Computed values

According to r²SCAN+rVV10 with HSE06 band edges, a tetragonal HfO2(100)/tetragonal ZrO2(100) junction, lattice match 3 has a valence band offset ΔE_v (positive if lower in the substrate) of 0.172 eV and a conduction band offset ΔE_c (positive if lower in the substrate) of 0.784 eV.
According to r²SCAN+rVV10 with HSE06 band edges, Pm-3m BaSnO3(110) on I4/mmm La2O2Te(103) has a valence band offset ΔE_v (positive if lower in the substrate) of -2.59 eV and a conduction band offset ΔE_c (positive if lower in the substrate) of -2.63 eV.
At the r²SCAN+rVV10 with HSE06 band edges level, F-43m ZnS(100) on I4/mmm Ba4Sb2O(001) shows a valence band offset ΔE_v (positive if lower in the substrate) of -2.00 eV and a conduction band offset ΔE_c (positive if lower in the substrate) of 0.449 eV.
At the r²SCAN+rVV10 with HSE06 band edges level, a hexagonal ZnO(11-20)/monoclinic Y2MoO6(100) junction shows a valence band offset ΔE_v (positive if lower in the substrate) of 0.151 eV and a conduction band offset ΔE_c (positive if lower in the substrate) of -0.658 eV.
At the r²SCAN+rVV10 with HSE06 band edges level, a cubic Rb2Te(110)/cubic BaSnO3(110) junction shows a valence band offset ΔE_v (positive if lower in the substrate) of 2.07 eV and a conduction band offset ΔE_c (positive if lower in the substrate) of 2.01 eV.
According to r²SCAN+rVV10 with HSE06 band edges, Immm K2PtS2(011) on Fm-3m NaCl(100) has a valence band offset ΔE_v (positive if lower in the substrate) of 3.88 eV and a conduction band offset ΔE_c (positive if lower in the substrate) of -0.399 eV.
At the r²SCAN+rVV10 with HSE06 band edges level, an α-Nd2S3(101)/tetragonal Bi2O2Se(103) junction (remark: 4f levels left out) shows a valence band offset ΔE_v (positive if lower in the substrate) of 0.662 eV and a conduction band offset ΔE_c (positive if lower in the substrate) of 1.14 eV.
According to r²SCAN+rVV10 with HSE06 band edges, a hexagonal LaSeF(10-14)/tetragonal Cu2CdSiTe4(001) junction has a valence band offset ΔE_v (positive if lower in the substrate) of -0.756 eV and a conduction band offset ΔE_c (positive if lower in the substrate) of 0.552 eV.
According to r²SCAN+rVV10 with HSE06 band edges, a rhombohedral RbLuO2(0001)/hexagonal WSe2(0001) junction has a valence band offset ΔE_v (positive if lower in the substrate) of 0.457 eV and a conduction band offset ΔE_c (positive if lower in the substrate) of 4.21 eV.
At the r²SCAN+rVV10 with HSE06 band edges level, an InSe(0001) (P6_3/mmc)/orthorhombic Ag3PSe4(010) junction shows a valence band offset ΔE_v (positive if lower in the substrate) of 0.0178 eV and a conduction band offset ΔE_c (positive if lower in the substrate) of -0.188 eV.
According to r²SCAN+rVV10 with HSE06 band edges, a hexagonal ZnO(11-20)/orthorhombic CaTiO3(010) junction has a valence band offset ΔE_v (positive if lower in the substrate) of 0.469 eV and a conduction band offset ΔE_c (positive if lower in the substrate) of -0.936 eV.
According to r²SCAN+rVV10 with HSE06 band edges, a trigonal BaMg2P2(0001)/cubic GaSb(111)A junction has a valence band offset ΔE_v (positive if lower in the substrate) of -1.29 eV and a conduction band offset ΔE_c (positive if lower in the substrate) of -0.152 eV.
At the r²SCAN+rVV10 with HSE06 band edges level, a rhombohedral Ba2NF(10-14)/CsCl-type TlCl(110) junction shows a valence band offset ΔE_v (positive if lower in the substrate) of 1.61 eV and a conduction band offset ΔE_c (positive if lower in the substrate) of 1.18 eV.
At the r²SCAN+rVV10 with HSE06 band edges level, a monoclinic Bi2Se3O10(11-1)/tetragonal MgF2(100) junction shows a valence band offset ΔE_v (positive if lower in the substrate) of 2.87 eV and a conduction band offset ΔE_c (positive if lower in the substrate) of -2.07 eV.
At the r²SCAN+rVV10 with HSE06 band edges level, a cubic SrF2(111)/tetragonal TlInSe2(100) junction shows a valence band offset ΔE_v (positive if lower in the substrate) of -3.98 eV and a conduction band offset ΔE_c (positive if lower in the substrate) of 4.14 eV.
According to r²SCAN+rVV10 with HSE06 band edges, a cubic BaZrO3(110)/orthorhombic MgB7(010) junction has a valence band offset ΔE_v (positive if lower in the substrate) of -3.45 eV and a conduction band offset ΔE_c (positive if lower in the substrate) of -0.925 eV.
At the r²SCAN+rVV10 with HSE06 band edges level, a TiO2(100) (P4_2/mnm)/monoclinic ZrO2(110) junction shows a valence band offset ΔE_v (positive if lower in the substrate) of -0.188 eV and a conduction band offset ΔE_c (positive if lower in the substrate) of -2.01 eV.
According to r²SCAN+rVV10 with HSE06 band edges, Pm-3m Rb3AuO(110) on I41/amd HfSiO4(101) has a valence band offset ΔE_v (positive if lower in the substrate) of 1.39 eV and a conduction band offset ΔE_c (positive if lower in the substrate) of -4.92 eV.
At the r²SCAN+rVV10 with HSE06 band edges level, P-4m2 AlGaAs2(100) [zincblende (110)] on Cmc21 ZrGeTe4(010) shows a valence band offset ΔE_v (positive if lower in the substrate) of -0.287 eV and a conduction band offset ΔE_c (positive if lower in the substrate) of 0.825 eV.
At the r²SCAN+rVV10 with HSE06 band edges level, a cubic GeTe(110)/perovskite PrScO3(001) junction (remark: 4f levels left out) shows a valence band offset ΔE_v (positive if lower in the substrate) of 3.43 eV and a conduction band offset ΔE_c (positive if lower in the substrate) of -2.35 eV.
At the r²SCAN+rVV10 with HSE06 band edges level, a trigonal SrMg2As2(0001)/cubic Ge(110) junction, lattice match 2 shows a valence band offset ΔE_v (positive if lower in the substrate) of -1.10 eV and a conduction band offset ΔE_c (positive if lower in the substrate) of 0.0857 eV.
At the r²SCAN+rVV10 with HSE06 band edges level, R-3c Cr2O3(0001) on Fd-3m Si(111) shows a valence band offset ΔE_v (positive if lower in the substrate) of -2.59 eV and a conduction band offset ΔE_c (positive if lower in the substrate) of 0.836 eV.
At the r²SCAN+rVV10 with HSE06 band edges level, a tetragonal CuAlSe2(101)/hexagonal MoSe2(0001) junction shows a valence band offset ΔE_v (positive if lower in the substrate) of -0.306 eV and a conduction band offset ΔE_c (positive if lower in the substrate) of 0.602 eV.
At the r²SCAN+rVV10 with HSE06 band edges level, P42/mnm MnO2(110) on C2/m Ga2O3(100) shows a valence band offset ΔE_v (positive if lower in the substrate) of -0.465 eV and a conduction band offset ΔE_c (positive if lower in the substrate) of -2.86 eV.